H-covered Si(001)-2×1, with its top three layers of Ge, reaction H* + H* → H2(g) (recombinative desorption) with one atom from each of two neighbouring top atoms that aren't dimerised (GeH-H and GeH-H), 2.36 nm² cell | transition-state theory on RPBE//r²SCAN+rVV10 (remark: r2SCAN+rVV10 missed its lab check on barriers; a lower path may exist) | log10 of k in 1/s for the activated step at a temperature of 400 °C: 1.2 | log10 of k in 1/s for the activated step at a temperature of 600 °C: 4.6 | log10 of k in 1/s for the activated step at a temperature of 800 °C: 6.7 | log10 of k in 1/s for the activated step at a temperature of 1000 °C: 8.1